{"compound": "Mg/Ge co-doped rocksalt GaN with 25% Mg and 25% Ge on the cation sites", "system": "fully relaxed Ga24Mg12Ge12N48 supercell, one special quasi-random structure", "method": "HSE06 on r²SCAN+rVV10 geometries", "remark": "the same calculation in r2SCAN+rVV10 missed its lab check", "energy difference from the wurtzite phase, E − E_wurtzite [meV per formula unit]": 616.8}
{"compound": "Ru(acac)3 adsorbed on hydroxylated anatase TiO2(001), with 4.7 terminal OH per nm²", "system": "associative (non-dissociative) adsorption at 0.39 nm⁻²", "method": "r²SCAN+rVV10", "remark": "the gap nearly closes, so it's sensitive to the cell and method; the real surface's reconstruction is left out", "smallest H-acceptor separation among surface-donated O-H···O hydrogen bonds [angstrom]": 1.61, "largest Δr(Ru–O) upon adsorption [angstrom]": 0.040, "largest Δr(C–O) upon adsorption [angstrom]": 0.022, "largest change in C-C bond length on adsorption [angstrom]": -0.011}
{"compound": "NbAl3", "space_group": "I4/mmm", "system": "dissolved La, rich limits set by the pure elements or spontaneous vacancies, ignoring other compounds", "method": "RPBE on r²SCAN geometries", "remark": "the same calculation in r2SCAN missed its lab check", "equilibrium activation energy Q for diffusion via Al vacancies in the Nb-rich limit, measured from its lowest-energy site [eV]": 2.92, "activation energy for Al-vacancy-mediated diffusion at equilibrium under Al-rich conditions, referenced to the most stable site [eV]": 5.49}
{"compound": "SiH3Cl(ads) → SiH2Cl(ads) + H(ads) on Si-terminated tetragonal MoSi2(112), CO-precovered at 9.7 nm⁻²", "system": "periodic surface cell of 1.24 square nanometres", "method": "r²SCAN+rVV10//rev-vdW-DF2", "remark": "the same calculation in rev-vdW-DF2 missed its lab check on clean surfaces' barriers; the layer has a lower arrangement that the search missed; the surface itself rearranges; counts from the reactant's rearranged layer; the top may be too high, as its layer is in a higher form than the reactant's; may include a further rebuilding of the surface; the top lies below the separated reactants or products", "transition-state energy referenced to the vapour-phase reactant [eV]": 0.85, "change in transition-state energy from the clean surface, with both energies relative to the gas [eV]": 0.84}
{"compound": "amorphous In-Ga-Zn oxide (In:Ga:Zn = 2:1:1)", "system": "In atom (bonded to 7 O at 2.13 to 2.62 Å), defect-free, quenched sample 8", "method": "HSE06 on r²SCAN geometries", "remark": "such values missed their lab check, which had only other elements; a learned potential made the glass", "¹¹⁵In NMR quadrupolar coupling parameter C_Q [MHz]": -175}
{"compound": "ZrSiO4", "space_group": "I41/amd", "system": "interstitial H, charge 0, spin 1/2, about C1 symmetry, nucleus: O with 1 Si at 1.61 Å and 2 Zr at 2.19 Å, 2.19 Å from the atom with the most spin", "method": "HSE06", "remark": "this charge is never the stable one", "smallest-magnitude principal value of the ¹⁷O hyperfine tensor [MHz]": 0.85, "principal component of A(¹⁷O) with the second-largest magnitude [MHz]": 7.34, "¹⁷O HFC principal value A_ii (greatest in magnitude) [MHz]": 7.77, "core-polarization contribution to the ¹⁷O isotropic hyperfine coupling constant [MHz]": 0.93}
{"compound": "monoclinic Ga2O3", "system": "substitutional Hf on the Ga site paired with substitutional Li on the Ga site, charge 0, spin 1/2, on the Ga site with 6 O at a mean 2.00 Å and the Ga site with 6 O at a mean 2.00 Å, about C1 symmetry, nucleus: O with 2 Ga at 1.80 to 1.81 Å and 1 Li at 1.98 Å, 2.91 Å from the atom with the most spin", "method": "HSE06", "smallest-magnitude principal value of the ¹⁷O hyperfine tensor [MHz]": -2.67, "principal component of A(¹⁷O) with the second-largest magnitude [MHz]": -2.88, "¹⁷O HFC principal value A_ii (greatest in magnitude) [MHz]": -20.6, "core-polarization contribution to the ¹⁷O isotropic hyperfine coupling constant [MHz]": 4.75}
{"compound": "gaseous MeOCH2CH2OMe", "system": "name: 1,2-dimethoxyethane", "method": "binary-encounter-Bethe (BEB) theory on G0W0 levels//ωB97X-D3(BJ)", "remark": "not checked against measurements", "total cross section for ionization by electron impact at 100 eV [Å²]": 14.8, "total cross section for ionization by electron impact at 200 eV [Å²]": 12.1, "total cross section for ionization by electron impact at 500 eV [Å²]": 7.25, "total cross section for ionization by electron impact at 1000 eV [Å²]": 4.43}
{"compound": "2H-AlN", "system": "substitutional S on the N site paired with substitutional Ti on the Al site, charge +1, spin 1/2, about Cs symmetry, nucleus: Al with 4 N at 1.86 to 1.94 Å, 2.76 Å from the atom with the most spin, mean of 2 alike", "method": "DD-PBE0 on HSE06 geometries", "N↑ − N↓ in the atom's Voronoi cell [electrons]": 0.009}
{"compound": "orthorhombic YF3", "space_group": "Pnma", "system": "Br on F's site, on the 4c site with 3 Y + 8 F neighbours at a mean 2.63 Å", "method": "r²SCAN with HSE06 band edges", "remark": "a further charge may be stable; the carriers may be the host's own; a charge may not be stable", "most positive stable charge state [e]": 4, "lowest stable charge state q [e]": -4}
{"compound": "HfO2(-111) (monoclinic, hydroxylated, terminal OH 2.3/nm², bridging OH 2.3/nm²)", "system": "band of the Si-Cl stretch of Cl bonded to Si (mixed with the skeletal bend at Si bonded to three Cl and two O; one mode per cell) at the reacting site after the step O-H* + SiCl4 → O-SiCl3* + HCl, slab model with a cell area of 1.3 nm²", "method": "rev-vdW-DF2", "remark": "such values missed their lab check in r2SCAN+rVV10; the product may have lower forms", "harmonic wavenumber [cm⁻¹]": 487}
{"compound": "the reaction Ir(EtCp)(cod)* → Ir(EtCp)* + cod* on Ir(111) precovered with 5.6 CO per nm²", "system": "1.61 nm² cell, cod: 1,5-cyclooctadiene", "method": "RPBE//rev-vdW-DF2", "remark": "the barrier may be too high, as the path starts above the reactants' lowest state; DFT didn't follow the whole path; the clean surface's value is doubtful", "change in transition-state energy from the clean surface, with both energies relative to the gas [eV]": 1.71}